DFT results

When MoOF4 adsorbed on a full inhibitor layer of bis(dimethylamino)dimethylsilane (bound by SiMe2(NMe2)2 → SiC4H12N* + C2H6N*; 1.1 per nm²), less one molecule per cell, on TiN (100), bare (in-plane cell area 1.78 nm²) is calculated with transition-state theory on optB88-vdW//r2SCAN+rVV10 (remark: not checked against measurements; its electronic state is in doubt; with estimated vibrations), the Arrhenius activation energy Ea,des for desorption of the intact molecule, T = 400 °C is 4.89 eV, the log10 of the rate coefficient for molecular desorption in s⁻¹ at 250 °C is -28.8, the log10 of the rate coefficient for molecular desorption in s⁻¹ at 400 °C is -18.2 and the log10 of the rate coefficient for molecular desorption in s⁻¹ at 550 °C is -11.6. We ran r2SCAN-D4/SMD//B3LYP-D4 with no outer waters on the aqueous conversion of [Mn(SO4)(H2O)5] (octahedral, sextet, ligand bound by 1 sulfuryl O) to [Mn(SO4)(H2O)4] (octahedral, sextet, ligand bound by 2 sulfuryl O) (balanced by liquid water; ligand, in any protonation state: sulfate) (remark: not checked against measurements) and found that its standard Gibbs energy change at 25 °C is 11.4 kJ mol⁻¹. When a polar o-phase (Pca21) HfO2 (011) film with 8 layers of metal ions and vacuum on both sides (bulk P along [001], NH-substituted surfaces (1 O replaced per 37 Å² on each)) is calculated with r2SCAN+rVV10 (remark: not checked against measurements), the bulk energy difference ΔE, parent phase minus monoclinic (P21/c) phase is 44.8 meV per cation. We ran r2SCAN+rVV10 on the reaction Sn(acac)2* + F* + Hacac(g) → Sn(acac)3* + HF(g) at a top Sn atom (originally bonded to 6 F) on SnF4(001) (1.65 nm² slab cell) (remark: not checked against measurements; a state may be metastable; crowded by its periodic images) and found that its reaction energy of the ligand's uptake is 0.64 eV. We ran r2SCAN-D4/SMD//B3LYP-D4 on Si nitride Si-N scission by H3PO4 (Si(NH2)F2-N(SiH3)2 cluster, aqueous phase) (3 added explicit waters, c(etchant) = 1 mol/L, associative path instead of the lowest path located) (remark: this method missed its lab check; ωB97M-V's Si-N barriers are far below those from measured etch rates) and found that its Gibbs free energy barrier at 25 °C (largest rise from the reactants or any preceding minimum) is 47.4 kJ mol⁻¹. We ran GGA-PBEsol on polar orthorhombic (Pca2_1) ZrO2, Al on 3.12% of cation sites, Gd on 3.12% of cation sites, compensating O vacancies on 1.56% of O sites (cell and ions relaxed to zero stress, single Zr30AlGdO63 SQS cell) (remark: not checked against measurements) and found that its unit-cell dimension a is 5.263 Å, its b-axis lattice parameter is 5.062 Å and its unit-cell dimension along the c axis is 5.091 Å. When the band of the O-H stretch of weakly hydrogen-bonded OH bonded to Si (the higher in wavenumber of 2 such; one mode per cell) at the reacting site before the step O-HfCl3* + NH3 → O-HfCl2(NH2)* + HCl (earlier: HfCl4 binds at O-H and loses Cl as HCl) on (101)-oriented alpha-cristobalite SiO2 with 4.9 Q3 Si-OH surface sites per nm² (1.6 nm² per periodic cell) is calculated with rev-vdW-DF2 (remark: such values missed their lab check in r2SCAN+rVV10), the harm. freq. is 3642 1/cm. When a Si atom (in H4NSi2; bonded to 3 H and N) of reacted trisilylamine (split into SiH2 (on N and Ta), 3 × H (on Ta) and H4NSi2 (on N and Ta)) on bare, distorted (100) surface of cubic TaN (adsorbate coverage of 0.65 per nm²) is calculated with r2SCAN on r2SCAN+rVV10 geometries (remark: the thin slab distorts; the surface is metastable, as it has a lower form; other products may be lower), the ground-state q_Bader(Si) is 2.76 e, the final-state Bader charge of Si, including the core-hole charge is 1.98 e and the Bader electrons gained by the adsorbate upon core-hole creation (overestimates the charge transfer) is 0.60.